Calculated properties

gaseous GaCl(iPr-amd), name: chloro(N,N'-diisopropylacetamidinato)gallium
functional: ωB97M-V//ωB97X-D3(BJ)
remark: not checked against measurements
AEA: 1.90 eV

gaseous InH3(AsH3), name: (arsine)trihydridoindium
functional: r2SCAN-D4//ωB97X-D3(BJ)
remark: not checked against measurements
AEA with rearrangement upon electron attachment: 0.76 eV
vertical detachment energy of the isomerized anion: 2.42 eV

gaseous BH(AsH3), name: (arsine)hydridoboron
functional: CCSD(T)//ωB97X-D3(BJ)
remark: not checked against measurements; a ground state's spin is unsure; a species has a lower, rearranged form; the neutral has a lower form; this method's vertical and adiabatic electronic energies are in an impossible order, so at least one is poor
AEA with rearrangement upon electron attachment: 3.77 eV

gaseous VEt3, name: triethylvanadium
functional: ωB97M-V//ωB97X-D3(BJ)
remark: not checked against measurements
AEA with rearrangement upon electron attachment: 0.86 eV

gaseous BMe2Ph, name: dimethyl(phenyl)borane
functional: r2SCAN-D4//ωB97X-D3(BJ)
remark: not checked against measurements; more diffuse functions might bind the anion more
AEA: 0.25 eV
anion vertical electron detachment energy (VEDE): 0.37 eV

gaseous Cr(CO)5(CNMe), name: pentacarbonyl(methyl isocyanide)chromium
functional: PBE0-D3(BJ)//ωB97X-D3(BJ)
remark: not checked against measurements
adiabatic electron affinity (anion is a weakly bound complex of fragments): 0.55 eV
anion VDE (anion is a weakly bound complex of fragments): 2.88 eV

gaseous CoI(CO)3, name: tricarbonyliodocobalt
functional: ωB97M-V//ωB97X-D3(BJ)
remark: not checked against measurements; unsure, as CCSD(T) disagrees; a ground state's spin is unsure
AEA: 1.92 eV